DFT results

Task: estimate the r²SCAN+rVV10 result for an inhibitor layer of pentanenitrile (bound by BuCN → C5H8N* + ½ H2) on pristine Mo(110) (in-plane cell area 1.54 nm², areal density of 0.7 molecules/nm²).
Answer: mean length of the C-Mo bonds to the surface 2.33 Å, mean length of the N-Mo bonds to the surface 2.11 Å, mean Bader charge of a molecule's largest adsorbed fragment -1.80 e and change in the cell's dipole moment from the uninhibited surface (positive if its positive end points outward) 0.43 e Å